DFT results

A sheet of ZrTeHI [R3m] (1 layer) was studied in DFT (LDA) (remark: doubtful), where its electron affinity equals 3.08 eV.

CoRh3As4S4 [R3] was studied in hybrid DFT (HSE06), where its 50th-percentile optical transition energy equals 4.491 eV and its formation energy referenced to the P213 phases of RhAsS and CoAsS equals 9.514 meV atom⁻¹.

a (110)-oriented Pd2AuZn surface [Fm-3m] (8.8 Å film) was studied in hybrid DFT (HSE06), where its calculated band gap Eg equals 0.00 eV.

Bi4TeSe3S2 [Cm] was studied in DFT (LDA) (remark: doubtful: it includes the strain energy of another functional's geometry), where its formation energy referenced to the C2/m phases of Bi2Te2S and Bi2Se2S equals 2.937 meV atom⁻¹.

A Pb-for-In substitution in a sheet of InSbSe3 (14.3% Pb) was studied in HSEsol, where its calculated max. energy gap near EF equals 0.780 eV, its calculated HOMO-LUMO gap equals 0.285 eV, its net spin magnetization integrated over the cell equals 1 Bohr magnetons and its largest on-site spin moment equals 0.106 Bohr magnetons.

Within optB86b-vdW, a (100)-oriented NbIr2Cu surface [I4/mmm] (7.9 Å film) is found to have a near-Fermi-level density of states (DOS, window half-width ≈ 0.2 eV) of 0.904 states/eV per atom.

Within MACE-MPA-0+D3(BJ) (machine-learned potential), K2NaCrH6 [Fm-3m] (remark: without LO-TO splitting) is found to have a highest-frequency Γ mode without LO–TO splitting of 1526 cm-1.

An ultrathin sheet of Ge2SeTe [Pmc21] (1 layer) was studied in rev-vdW-DF2, where its electron affinity equals 3.66 eV.

A Se-for-S substitution (site 1 of 2) in Ba2CaB2S6 [C2/m] (1 in 18) was studied in M11, where its calculated max. energy gap near EF equals 7.595 eV and its calculated HOMO-LUMO gap equals 7.595 eV.

Within hybrid DFT (HSE06), a (110)-oriented LaLu2AlO6 surface [Pmn21] (9.3 Å film) is found to have a calculated band gap Eg of 3.64 eV.

Within DFT-PBEsol, a (010)-oriented Zr4BTe4 surface [C2/m] (7.5 Å film) is found to have an average distance from each atom to its closest neighbor of 2.527 Å, a distance between the top and bottom atomic planes of the slab of 6.341 Å and a closest atom–atom distance of 2.278 Å.

VRhNiZn [P4mm] was studied in DFT-PBEsol, where its near-Fermi-level density of states (DOS, window half-width ≈ 0.2 eV) equals 0.899 states/eV per atom, its average Fermi velocity equals 3.028 10⁵ m/s, its shear modulus (VRH average) equals 77.66 GPa, its Hill-averaged Young's modulus equals 206.7 GPa, its elastic stiffness constant C11 equals 309.8 GPa and its elastic stiffness constant C12 equals 125.8 GPa.